Task: estimate the hybrid DFT (HSE06) result for Ba$_{24}$W$_{7}$O$_{42}$(SO$_{6}$) (Fm$\bar{3}$m).
Answer: ρ$_{calc}$ 6.61 g/cc and decomposition energy (negative if stable) 135 meV atom⁻¹